Calculated properties

We ran r2SCAN+rVV10 on the reaction O-H* + Ru(EtCp)2 → O-Ru(EtCp)* + EtCpH (Ru(EtCp)2 = bis(ethylcyclopentadienyl)ruthenium) at a full inhibitor layer of butylphosphonic acid (bound by BuPO3H2 + OH* → PC4H10O3* + H2O; 0.7 per nm²) on methylated amorphous SiO<sub>2</sub> as a model for SiOCH, with 2.8 Si–CH<sub>3</sub> nm⁻² and 1.4 OH nm⁻² (1.45 nm² cell) (remark: one patch of a glass that a learned potential made; the slab may have a lower form) and found that its Bader charge on the reacting O atom in the transition state is -1.44 e, its Bader charge on the reacting H atom in the transition state is 0.42 e, its Bader charge on the reacting Ru atom in the transition state is 0.81 e and its Bader charge on the reacting C atom in the transition state is -0.18 e. When an O vacancy plus 2 H near the a-SiO<sub>2</sub>/a-InGaZnO<sub>4</sub> heterointerface, model 2 (5.7 Å into the amorphous SiO2 from interface 1) is calculated with HISS (remark: one site in one model; a metastable level in HSE06; the passivant doesn't stay bonded at the defect; includes a wider rearrangement of the stack; its depth differs with its charge; the same calculation in HSE06 missed its lab check), the trap energy E<sub>T</sub> − E<sub>V</sub> for the +4/+2 transition, with respect to the a-InGaZnO<sub>4</sub> valence band is 2.46 eV. When gaseous SnEt⁺ (singlet, cation of: ethyltin) is calculated with ωB97X-D3(BJ), the distance from the tin centre to a ligand carbon atom is 2.112 Å. When the reaction Ru(tmm)(CO)3 → C7H5O3Ru* + H* (by C-H scission; Ru(tmm)(CO)3 = tricarbonyl(trimethylenemethane)ruthenium) on bare (0001) face of ruthenium (1.01 nm² cell, gas at 10 Pa) is calculated with transition-state theory on optB88-vdW//r2SCAN+rVV10 (remark: r2SCAN+rVV10 missed its lab check on sticking probabilities; the adsorbed molecule has a nearly broken bond; with estimated vibrations), the Arrhenius parameter E<sub>a</sub> for the rate constant from the adsorbed state at 250 °C is 0.56 eV and the log10 of the forward rate constant from the adsorbed state (s⁻¹) at 250 °C is 8.3. When the reaction N (adatom) + As (top layer) → N (top layer) + As (adatom) (an adatom's exchange into the top layer) on clean GaAs (110) facet (1.35 nm² cell) is calculated with RPBE//r2SCAN+rVV10 (remark: not checked against measurements), the reaction energy is -0.71 eV. When bond scission in SiBr<sub>2</sub>* yielding SiBr* + Br* on hexagonal MoSi<sub>2</sub>(10-11) terminated by Si atoms is calculated with harmonic transition-state theory on optB88-vdW//rev-vdW-DF2 (remark: the same calculation in rev-vdW-DF2 missed its lab check on barriers; the surface itself rearranges), the log10 of the reverse rate constant in s⁻¹ at 300 °C, per site at unit coverages is 6.1. We ran r2SCAN with HSE06 band edges on the C interstitial (C<sub>i</sub>) in hexagonal InN (with the pure elements as reservoirs) (remark: an unsure finite-size correction; a lower state may be missing; not checked against measurements) and found that its defect formation energy E^f for a mid-gap Fermi level is 0.71 eV and its lowest-formation-energy charge state at midgap is 4 e. We ran r2SCAN on r2SCAN+rVV10 geometries on one triplet O2 molecule in F-doped silicon oxide (SiOF) with 7 at.% F (amorphous Si<sub>36</sub>F<sub>8</sub>O<sub>68</sub> model) (remark: not checked against measurements; the glass is a bond-switching model; the search can miss sites where the gas takes an electron or reacts; in some cells the top is approximate, as no saddle converged) and found that its overall permeation barrier along the optimal minimum-energy path (MEP) through the glass, referenced to the isolated gas species (5-cell median) is 0.52 eV and its median of E<sub>TS</sub> − E<sub>min</sub> for diffusion over 5 cells (TS: highest point of the easiest path through the glass, min: lowest-energy site) is 0.62 eV. When gaseous MnI(CO)4 (name: tetracarbonyliodomanganese) is calculated with binary-encounter-Bethe (BEB) theory on Hartree-Fock orbitals with an ωB97M-V threshold (remark: not checked against measurements; its ionization threshold is unsure; Hartree-Fock's electronic state may differ from DFT's), the peak electron-impact total ionization cross section (TICS) is 17.4 Å² and the electron kinetic energy at the ionisation cross-section peak (E<sub>peak</sub>) is 86 eV. When the gas-phase dissociation GaMe3(CO) → GaMe2(CO) + CH3 is calculated with PBE0-D3(BJ)//ωB97X-D3(BJ) (remark: not checked against measurements), the bond dissociation energy at 0 K is 2.70 eV. We ran PBEsol ΔSCF on HSE06 geometries on an Al atom (bonded to 3 N at 1.81 to 1.82 Å; 2.4 Å from the defect's centre; 5.9 Å into the Al0.25Ga0.75N from the interface at the Ga face (0001) of Al0.25Ga0.75N) at an N vacancy (charge +3; 6.1 Å into the Al0.25Ga0.75N from the interface at the N face (000-1) of Al0.25Ga0.75N) in a stack of Al<sub>2</sub>O<sub>3</sub>-covered Al<sub>0.25</sub>Ga<sub>0.75</sub>N(0001) (remark: atoms' shifts narrowly missed their lab check; one small model of the interface; the glass has partly ordered; the frozen core made Al's shifts 12% off in test molecules) and found that its Al 2p core-level shift relative to the same atom in the defect-free structure is 1.71 eV, its Al 2p binding-energy shift excluding final-state screening, vs. the same atom with no defect is 1.80 eV and its final-state contribution to the Al 2p core-level shift relative to the same atom without the defect is -0.09 eV. We ran r2SCAN on the Σ5 (001) twist grain boundary in bcc Nb (remark: this method missed its lab check) and found that its excess energy of the grain boundary per unit area is 1.318 J/m^2 and its V<sub>exc</sub> per unit area is 0.14 Å. When a native N interstitial (N<sub>i</sub>) in β-Si<sub>3</sub>N<sub>4</sub> (net spin 1 μB at charge -2 and 0 μB at charge -3, in a metastable form at charge -2) is calculated with HSE06 (remark: one charge is never the lowest (negative U); an unsure charge correction), the (2-/3-) triple acceptor level above the valence band is 2.04 eV and the (2-/3-) triple acceptor level below the conduction band is 3.73 eV. When an O atom (bonded to 3 In at 2.05 to 2.26 Å) in a-InZnO (In:Zn = 2:1) (defect-free, quenched sample 2) is calculated with LAK on r2SCAN geometries (remark: such values missed their lab check; a learned potential made the glass), the ¹⁷O quadrupolar coupling constant C_Q is 4.38 MHz. We ran RPBE//rev-vdW-DF2 on Al(CH3)F2 adsorbed on Rh(211) (remark: the same calculation in rev-vdW-DF2 missed its lab check on binding energies; some starts fell apart, so it may be short-lived) and found that its harmonic free energy of adsorption at 10 Pa and 200 °C is 0.24 eV, its harmonic free energy of adsorption at 10 Pa and 300 °C is 0.49 eV and its harmonic free energy of adsorption at 10 Pa and 400 °C is 0.75 eV. We ran ωB97M(2)//PBE0-D3(BJ) on the gas-phase reaction RuI3 + SiH4 → RuHI2 + SiH3I (remark: not checked against measurements) and found that its reaction enthalpy ΔH<sub>r</sub> at T = 298 K is 11.6 kJ/mol. When the reaction Hf(N(CH3)2)2(NH)* → Hf(HN(CH3)2)(N(CH3)2)N* on Hf/N-terminated HfN(100) is calculated with RPBE//rev-vdW-DF2 (remark: the program warned about an electronic state), the activation energy from the adsorbed reactant is 1.35 eV. We ran HSE06 on migration of the Ni<sub>Zn</sub>–V<sub>Zn</sub> pair in wurtzite ZnO (P6<sub>3</sub>mc, No. 186) (path: the lowest for long-range travel within one plane, charge -2) (remark: a rival form or path lies close; not checked against measurements) and found that its migration volume (positive if pressure raises the barrier) is -5.7 Å^3. When the gas-phase dissociation AuCl(PH3) → Au(PH3) + Cl is calculated with r2SCAN-D4//ωB97X-D3(BJ) (remark: not checked against measurements), the bond dissociation energy at 0 K is 4.47 eV. We ran CCSD(T)//ωB97X-D3(BJ) on gaseous Nb(OH)3 (name: trihydroxoniobium) (remark: not checked against measurements; spin-contaminated) and found that its anion vertical electron detachment energy (VEDE) is 0.81 eV. When a random distribution of Al on the W sublattice of W<sub>2</sub>N (I4<sub>1</sub>/amd, No. 141) (6.2 per 100 lattice sites, or 9% of the W sites) is calculated with r2SCAN on PBEsol geometries, the approximate relative contribution of tungsten to the PDOS at E<sub>F</sub> is 92 %, the approximate relative contribution of nitrogen to the PDOS at E<sub>F</sub> is 8 % and the approximate relative contribution of aluminum to the PDOS at E<sub>F</sub> is 0.0 %. When a Zn-for-Ni substitution (ZnNi) in NiSi (Pnma, No. 62) is calculated with PBEsol (remark: not checked against measurements), the formation energy above that of the most favorable Zn site, at the Ni-rich extreme where the formation energy of a native defect falls to zero is 2.99 eV, the formation energy above that of the most favorable Zn site, at the Si-rich extreme where the formation energy of a native defect falls to zero is 0.00 eV and the formation energy relative to the most stable Zn site, at the midpoint of the chemical potential range is 0.92 eV. We ran B2GP-PLYP-D3(BJ)//ωB97X-D3(BJ) on dissociative electron attachment to gas-phase AlH<sub>2</sub>(SiH<sub>3</sub>) producing AlH<sub>2</sub>⁻ and SiH<sub>3</sub> (remark: not checked against measurements) and found that its minimum energy thermochemically required for the reaction at 0 K is 1.99 eV. We ran PBEsol + Boltzmann transport with a constant mean free path on ZrTe (P-6m2, No. 187) (r2SCAN structure) (remark: the same calculation in r2SCAN missed its lab check; its Fermi surface is small, so slight doping could change this greatly; a component's sign depends on the scattering that is assumed) and found that its weak-field ordinary Hall coefficient at 295 K with the magnetic field along the a axis is 219 ×10⁻¹⁰ m³/C, its ordinary weak-field Hall coefficient at 295 K with the field along the c axis (negative for electron-like carriers) is 5.27 ×10⁻¹⁰ m³/C and its ordinary Hall coefficient R<sub>0</sub> in the weak-field limit at 295 K, averaged over directions (negative for electron-like carriers) is 148 ×10⁻¹⁰ m³/C. When the gas-phase dissociative ionization e⁻ + OsS → Os + S⁺ + 2 e⁻ is calculated with PBE0-D3(BJ)//ωB97X-D3(BJ) (remark: not checked against measurements; includes a large, rough spin-orbit shift), the minimum energy thermochemically required for the reaction at 0 K is 14.58 eV. We ran rev-vdW-DF2//r2SCAN+rVV10 on AlMe3 adsorbed on amorphous Al2O3 with 7.2 OH per nm² (coverage 0.90 per nm², intact) (remark: not checked against measurements; one small patch, and a learned potential made the glass; counts from the monomer, though the vapour can be largely dimers; the surface is metastable, as it has a lower form; at best metastable, as a reacted form is lower in r2SCAN+rVV10; a bond of the surface opens) and found that its binding energy to the surface (negative if bound) is -1.60 eV. We ran ωB97M-V//ωB97X-D3(BJ) on the gas-phase protolysis MoO2Br2 + CH3CH(CH3)OH → MoO2(CH3CH(CH3)O)Br + HBr and found that its Eckart tunnelling factor κ at 100 °C for the highest TS is 1.3, its Eckart tunnelling factor κ at 200 °C for the highest TS is 1.2, its Eckart tunnelling factor κ at 300 °C for the highest TS is 1.1 and its Eckart tunnelling factor κ at 400 °C for the highest TS is 1.1. We ran transition-state theory on rev-vdW-DF2 on r2SCAN+rVV10 geometries on one HF molecule in OSG (SiCOH) with a Si-CH<sub>2</sub>-Si to Si-O-Si ratio of 1:3 (Si<sub>32</sub>C<sub>16</sub>O<sub>48</sub>H<sub>32</sub> cell) (remark: not checked against measurements; the glass is a bond-switching model; uncertain by an order of magnitude or more; a real film may be far more permeable) and found that its log10 permeability in mol/(m s Pa) at 200 °C (dilute-gas limit, median of 5 cells) is -14.7 and its log10 permeability in mol/(m s Pa) at 400 °C (dilute-gas limit, median of 5 cells) is -14.8. We ran rev-vdW-DF2 on an adlayer of OH on Ir(111) (1.03 nm² cell) (remark: at best metastable in rev-vdW-DF2; lies above a mixture of thinner and denser layers in rev-vdW-DF2) and found that its adlayer formation energy per adsorbate at 3.9/nm², with gaseous H<sub>2</sub>O and H<sub>2</sub> as reference states is 0.01 eV and its adlayer formation energy per adsorbate at 9.7/nm², with gaseous H<sub>2</sub>O and H<sub>2</sub> as reference states is -0.02 eV. When β-Ga<sub>2</sub>O<sub>3</sub>:Hf (C2/m) with [Hf] = 3.2×10²¹ cm⁻³ (8.33% of the Ga sites) (periodic array of neutral dopants, site beside 6 O, at the undoped r2SCAN lattice, site symmetry m) is calculated with r2SCAN (remark: not checked against measurements), the mean radius R<sub>1</sub> of the first coordination shell of Hf is 2.063 Å, the smallest interatomic separation between Hf and its nearest neighbors (NN) is 1.995 Å, the longest bond length around Hf is 2.142 Å, the magnitude of the Hf off-centring from the lattice site is 0.12 Å and the mean undoped-host bond length at the substitution site is 1.998 Å. When an O atom (bonded to 1 In, 1 Ga and 2 Zn; 2.82 Å from the defect) at an O vacancy (charge +2; the missing O was bonded to 1 In, 1 Ga and 1 Zn; nearest metals In at 2.2 Å, Zn at 2.3 Å, Ga at 2.8 Å, Zn at 3.1 Å and Zn at 3.4 Å) in a-InGaZnO (In:Ga:Zn = 1:1:4) is calculated with HSE06 on r2SCAN geometries (remark: such values missed their lab check; a learned potential made the glass), the ¹⁷O quadrupolar coupling constant C_Q is 3.32 MHz. We ran rev-vdW-DF2//r2SCAN+rVV10 on a neutral Te atom on P's site in H-passivated InP(001) with a 2×2 reconstruction (one H on each dimer, 1.39 nm² cell) (remark: r2SCAN+rVV10 missed its lab check) and found that its segregation energy from the ninth atomic layer to the third atomic layer (negative if favourable) is -0.24 eV, its segregation energy from the ninth atomic layer to the fifth atomic layer (negative if favourable) is -0.17 eV and its segregation energy from the ninth atomic layer to the seventh atomic layer (negative if favourable) is -0.10 eV.